First-principles data

Q: What does DFT (r2SCAN) give for o-MnO₃Y?
A: The enthalpy of formation is -3.03 eV atom⁻¹.

Task: estimate the r2SCAN+rVV10 result for Nb₃Si₂ (space group P4/mbm).
Answer: enthalpy of formation -0.72 eV atom⁻¹